First-principles data

| Compound | Space group | Functional | Formation energy [eV per atom] |
|---|---|---|---|
| tetragonal ordered Ta₀.₅Nb₁.₅S | No. 99 | r2SCAN+rVV10 | -0.79 |
| tetragonal Cu1 Ga1 P4 Si2 | No. 121 | r2SCAN+rVV10 | -0.32 |
| rhombohedral B2 Cd1 Mg2 | No. 166 | DFT-r2SCAN | -0.13 |
| cubic In1 Ru1 Sc2 | No. 225 | DFT-PBE | -0.44 |
| monoclinic B1 O3 Sb1 | No. 9 | r2SCAN+D4 | -1.92 |
| monoclinic B1 Be2 Br1 O3 | No. 5 | DFT-r2SCAN | -2.50 |
| cubic Be1 Ru1 | No. 221 | DFT-PBE | -0.16 |
| orthorhombic ordered BeSe₀.₆S₀.₄ | No. 36 | DFT-HSE06 | -1.03 |
| cubic Mn2 Ni1 O4 | No. 227 | DFT-r2SCAN | -1.74 |
| orthorhombic B2 Co7 Fe8 Mn2 | No. 65 | DFT-PBE | -0.13 |
| cubic Al1 Cr1 Mn1 Os1 | No. 216 | DFT-r2SCAN | -0.30 |
| Na2FeRhO6 | R3 | DFT-PBEsol | -1.20 |
| tetragonal Fe1 N1 Na1 | No. 129 | DFT-r2SCAN | 0.01 |
| trigonal Pa1 Pt1 Si1 | No. 156 | DFT-r2SCAN | -1.06 |
| tetragonal Ba2 O1 Te1 | No. 129 | DFT-PBE | -2.21 |
| ScNiGe | I4/mmm | DFT-PBE | -0.47 |